Calculations on ordered Sn0.125Si0.875 (space group Amm2, orthorhombic) (+2% biaxial strain in (001), no Poisson relaxation) with CHGNet 0.3.0 (machine-learned potential) yield a frequency of the lowest Γ-point optical mode (negative values denote imaginary frequencies) of 58.97 cm^-1.
With GGA-PBE, we obtain for AsB4PSb2 (space group P-42m, tetragonal) a frequency of the lowest Γ-point optical mode (negative values denote imaginary frequencies) of 134.9 cm^-1.
Calculations on AlBiInP (space group Pm, monoclinic) with PET-OMAD-S+D3(BJ) (machine-learned potential) yield a frequency of the lowest Γ-point optical mode (negative values denote imaginary frequencies) of 20.76 cm^-1.
Calculations on ordered Sc0.5In0.5N (space group R-3m, rhombohedral) (pressure: 6 GPa) with GGA-PBEsol yield a frequency of the lowest Γ-point optical mode (negative values denote imaginary frequencies) of 145.6 cm^-1.
Calculations on CoO6Sr2Te (space group I4/m, tetragonal) with PET-OMat-S (machine-learned potential) yield a frequency of the lowest Γ-point optical mode (negative values denote imaginary frequencies) of -40.63 cm^-1.
With GFN1-xTB (tight binding), we obtain for Si5Sn (space group P3m1, trigonal) a frequency of the lowest Γ-point optical mode (negative values denote imaginary frequencies) of 51.65 cm^-1.
With GGA-PBEsol, we obtain for rutile TiO2 (space group P42/mnm) (-1.2% biaxial strain in the (001) plane) a frequency of the lowest Γ-point optical mode (negative values denote imaginary frequencies) of 86.97 cm^-1, a mean high-frequency relative permittivity of 8.019 and a directionally averaged long-wavelength refractive index of 2.832. In the lab, unstrained TiO2 (rutile, P42/mnm) shows an electronic permittivity of 7.37 (weighted mean over directions) and a refractive index of 2.7 (pigment).
With SevenNet-l3i5 (machine-learned potential), we obtain for Cu2O4SiZn (space group P-3m1, trigonal) a frequency of the lowest Γ-point optical mode (negative values denote imaginary frequencies) of 40.58 cm^-1.